First-principles data

* pristine TiN(100) compared to amorphous Si3N4 bearing NH2 (4.3 nm⁻²) and NH (4.3 nm⁻²), initial uptake of RuO4 after the inhibitor 1,3-dimethylimidazol-2-ylidene (100 Pa; a layer with a one-molecule gap in each cell wherever it stays), precursor at 10 Pa: transition-state theory on rev-vdW-DF2//r2SCAN+rVV10 (no better than guessing on published processes) (remark: this method missed its lab check on sticking probabilities; first steps on ideal surfaces, not a film's selectivity; one patch of a glass that a learned potential made; the limits are for a further step that takes 1 s or no time; the slab has a lower form; this approach missed its lab check on selectivity; uptake on TiN(100) may be too high) lower-bound estimate of the decadic logarithm of the uptake-rate ratio of TiN(100) to Si3N4 at 350 °C 7.8, log10 of the TiN(100)/Si3N4 uptake rate ratio, upper limit, at 350 °C 10.1